Simulation summary

amorphous HfO$_2$ with 6.7 OH per 100 Å² of surface, reaction [C3H7O]* + HfCl4 → Cl* + [C3H7O]HfCl3 at a full inhibitor layer of isopropanol (bound by iPrOH + OH* → C3H7O* + H2O; 5.0 per nm²), at a gas pressure of 10 Pa, in a 1.19 nm² simulation cell by transition-state theory on optB88-vdW//r2SCAN+rVV10 (remark: not checked against measurements; one patch of a glass that a learned potential made; other bonds change too; with estimated vibrations) => log10 of the rate constant of desorption of the gaseous product in s⁻¹ (250 °C) 11.1